Task: estimate the PBE result for a sheet of NbS2 (on the lattice of NbSe2).
Answer: computed Eg 0.00 eV

Task: estimate the PBEsol result for hafnium niobium oxide (HfNb₃O₈) (space group #71) (+2.4% biaxial strain parallel to (010)).
Answer: DOS within ~0.4 eV of EF 0.490 states/eV per atom

Task: estimate the PBE result for InS (space group Pnnm).
Answer: enthalpy of formation -0.50 eV per atom
In experiments on it, the formation enthalpy is -33 kcal/mol (298 K).

Task: estimate the PET-OMat-S (machine-learned potential) result for yttrium titanium nitride (YTi₃N₄) (space group #221).
Answer: atomic volume 10.9 A^3/atom

Q: What does PBEsol give for marcasite-type RuAs₂ (space group #58) (-0.75% strain applied along the [010] axis)?
A: The E(ε) − E(0) is 1.114 meV/atom and the tension-positive uniaxial stress is -2.781 GPa.

Task: estimate the PBE result for NaInGeS4 (space group P63).
Answer: cell parameter a 6.429 Å, c 11.93 Å, theoretical density 2.633 g cm⁻³, mean NN distance 2.372 Å, smallest first-neighbour distance of sulfur 2.201 Å and first-shell S bond distance (max.) 2.471 Å

Q: What does PBE+D3(BJ) give for vanadium tungsten molybdenum sulfide (V₂WMoS₈) (space group #25) (+0.75% biaxial strain parallel to (010))?
A: The computed Eg is 0.00 eV.

Q: What does PBE give for NiAs-type CrSb (AFM, alternating (0001) planes)?
A: The cell parameter a is 4.169 Å, the c is 5.358 Å, the theoretical density is 7.156 g cm⁻³ and the mean NN distance is 2.717 Å.
Experimentally, CrSb (NiAs type, P63/mmc) has a = 4.13, c = 5.51 Å. Experimentally, CrSb (P63/mmc) has a density of 7.11 g/cm³.

Q: What does PET-OMAD-S (machine-learned potential) give for MgPb₄Se₃Te₂ (space group #160)?
A: The Hill-averaged shear modulus GH is 22.88 GPa, the Young's modulus (Voigt–Reuss–Hill average) is 59.05 GPa, the VRH Poisson's ratio is 0.290, the longitudinal sound speed in the polycrystalline material is 3.152 km/s, the vt (polycrystal) is 1.714 km/s and the Debye characteristic temperature from elastic data is 186.0 K.

Task: estimate the GW (G₀W₀@PBE) result for GaAlN2 (space group R-3m).
Answer: computed Eg 3.66 eV

Task: estimate the LDA result for sodium zinc telluride (Na₂Zn₃Te₄) (space group #215) (+0.5% biaxial strain parallel to (111)).
Answer: computed Eg 0.92 eV

Q: What does PBEsol give for α-Si₃N₄ (space group #159) (+0.5% strain applied along the [11̄00] axis) (remark: doubtful)?
A: The directionally averaged hole effective mass (harmonic mean) is 1.357 m₀.

Q: What does r2SCAN give for GeSi₁₁ (space group #8)?
A: The computed minimum direct band gap is 0.857 eV.

Task: estimate the r2SCAN result for a sheet of CuCl2 (+2% biaxial strain in its plane).
Answer: ionisation energy 7.23 eV

Q: What does PET-OMAD-S (machine-learned potential) give for the Au-Ag-Cd compound AuAgCd₆ (space group #166)?
A: The enthalpy of formation is -0.05 eV per atom.

Q: What does mBJ give for ordered Sc₀.₅Al₀.₅N (space group #166)?
A: The directionally averaged hole effective mass (harmonic mean) is 0.557 m₀.

Task: estimate the PBEsol result for cubic perovskite RuSrO₃.
Answer: theoretical density 6.554 g cm⁻³, mean NN distance 2.119 Å, cell parameter a 3.914 Å and mean distance between the ruthenium site and the 6 closest atoms 1.957 Å
As measured, RuSrO3 (orthorhombic perovskite, Pnma) has a density of 6.518 g/cm³.

Task: estimate the rev-vdW-DF2 result for Ni₂OSBr₂ (space group #25) (external pressure of 3 GPa).
Answer: atomic volume 17.2 A^3/atom

Q: What does PBEsol give for barium lead zirconium oxide (BaPbZr₂O₆) (space group #38) (+1.5% biaxial strain parallel to (001))?
A: The E(ε) − E(0) is 5.491 meV/atom and the average in-plane stress (tensile positive) is 4.157 GPa.

Q: What does r2SCAN give for FeNiTi2O6 (space group R3)?
A: The magnetization M is 0.00 μB/atom.

Task: estimate the Stillinger-Weber (force field) result for Cd₇S₆Se (space group #160).
Answer: min. optical phonon freq. at Γ (imag. as negative) 37.14 cm⁻¹

Task: estimate the WC result for NiZnTi2O6 (space group R3) (-1% uniaxial strain along [1-100]) (remark: doubtful).
Answer: directionally averaged hole effective mass (harmonic mean) 4.553 m₀

Task: estimate the r2SCANh result for Si2GeSn (space group P3m1) (-1% biaxial strain in the (0001) plane).
Answer: computed Eg 0.38 eV

Task: estimate the PBEsol result for In2GaAl3N6 (space group Cm) (+1.6% uniaxial strain along [010]).
Answer: cell parameter a 11.88 Å, b-axis length 3.301 Å, c 7.766 Å, theoretical density 5.243 g cm⁻³, mean NN distance 1.944 Å and smallest first-neighbour distance of indium 2.088 Å

Task: estimate the WC result for GeS (space group #186) (remark: doubtful: it includes the strain energy of another functional's geometry).
Answer: energy relative to the rock-salt phase 173.1 meV/atom

Task: estimate the PET-OMat-S (machine-learned potential) result for ZnCdAl (space group P4mm) (-3% uniaxial strain along [110], other dimensions held).
Answer: E(ε) − E(0) 4.395 meV/atom and tension-positive uniaxial stress -2.619 GPa

Task: estimate the PBEsol+D3(BJ) result for indium gallium phosphide (InGa₂P₃) (space group #156) (+1.5% biaxial strain parallel to (0001)).
Answer: CBM effective mass 0.09 m₀

Task: estimate the LDA result for nickel aluminum bismuth antimonide (Ni₄Al₂BiSb) (space group #6) (-0.5% strain applied along the [001] axis).
Answer: cell parameter a 5.243 Å, b-axis length 3.844 Å, c 5.728 Å, theoretical density 8.911 g cm⁻³, mean NN distance 2.447 Å and smallest first-neighbour distance of nickel 2.377 Å

Q: What does PBEsol give for ordered W₀.₃₇₅Mo₀.₆₂₅ (space group #12) (strained +2.25% in shear between [001] and [010])?
A: The computed Eg is 0.00 eV.

Q: What does PBEsol give for barium antimonide (BaSb₂) (space group #11) (+3% biaxial strain parallel to (001))?
A: The DOS within ~0.2 eV of EF is 0.154 states/eV per atom, the E(ε) − E(0) is 10.42 meV/atom and the average in-plane stress (tensile positive) is 1.645 GPa.

Q: What does SevenNet-0+D3(BJ) (machine-learned potential) give for In₄TeSeS₂ (space group #156) (remark: without LO-TO splitting)?
A: The ω_max(Γ) is 256 cm⁻¹.

Task: estimate the r2SCAN+D3(BJ) result for SiO₂ (space group #182).
Answer: enthalpy of formation -3.01 eV per atom
As measured, SiO2 (α-tridymite) has a formation enthalpy of -909.06 kJ/mol (298 K).